orthorhombic HfGeO4 in No. 65; GW (G₀W₀@LDA); calculated band-gap energy 3.6 eV
trigonal WVS4 in No. 164; PBE+D3(BJ); calculated band-gap energy 0.0 eV
hexagonal MoSeTe in No. 187, sheared by +3.6% between the [11-20] and [1-100] axes; HSE06@PBE; calculated band-gap energy 0.9 eV
orthorhombic Ga2AlAs3 in No. 44, (001) in-plane biaxial strain of +0.8%; HSEsol; calculated band-gap energy 1.5 eV